When Cs3Au2I (Immm) (on the lattice of Cs3Au2Br) is calculated with vdW-DF3-opt1, the lowest Γ-point phonon frequency excluding acoustic modes (imaginary reported as negative) is 18.92 cm^-1. We ran DD-r2SCANH on gallium arsenate (I-4) and found that its calculated direct band gap is 8.288 eV. When SrCaZnBiAs (Cmc21) is calculated with r2SCAN+D3(BJ)-ATM, the formation energy per atom is -1.03 eV/atom. We ran PBEsol on Nb5Ti (C2/m) (remark: without LO-TO splitting) and found that its highest phonon wavenumber at q = 0 (without LO–TO splitting) is 199 cm^-1. We ran LAK on CsGeO6I (P312) (on the lattice of RbGeO6I) and found that its calculated direct band gap is 3.686 eV. When Zn5S2SeTe2 (Cm) (-1% biaxial strain in the (001) plane) is calculated with HSE06, the calculated VBM–CBM gap is 1.95 eV. When InAl3P4 (I4/mmm) (on the lattice of InAl3As4) is calculated with PBEsol, the density of states within about 0.2 eV of the Fermi energy is 0.517 states/eV per atom. We ran SevenNet-0+D3(BJ) (machine-learned potential) on Cs3F2Br (P-3m1) and found that its mean atomic volume is 33.2 A^3/atom. When SnPbS4 (P21/c) is calculated with r2SCAN+rVV10, the mean atomic volume is 26.3 A^3/atom. We ran r2SCAN+D3(BJ)-ATM on Ta2Ti5 (I4/mmm) and found that its calculated VBM–CBM gap is 0.00 eV. We ran LDA on Co4Al3Si (Im-3m) (remark: doubtful: it includes the strain energy of another functional's geometry) and found that its formation energy per atom is -0.67 eV/atom. When BaTe3 (Cmcm) is calculated with r2SCAN, the G_VRH is 6.79 GPa, the polycrystalline Young's modulus (Hill) is 17.90 GPa, the VRH Poisson's ratio is 0.317, the longitudinal sound speed in the polycrystalline material is 2.216 km/s, the S-wave velocity of the polycrystalline material is 1.146 km/s and the Debye temperature from elastic constants is 110.1 K. We ran MACE-MPA-0 (machine-learned potential) on Sn3MnO (Pm-3m) and found that its mean atomic volume is 21.2 A^3/atom. We ran r2SCAN on TiIr2Ga (Fm-3m) (on the lattice of MnIr2Ga) (remark: doubtful) and found that its lowest Γ-point phonon frequency excluding acoustic modes (imaginary reported as negative) is -35.22 cm^-1. When AgZnAsO4 (I-4) is calculated with HSE06, the calculated direct band gap is 3.408 eV. When ZnHg3S4 (R3m) is calculated with rSCAN (remark: doubtful: the gap is so narrow that the bands may be inverted), the average electron effective mass is 0.03 mₑ.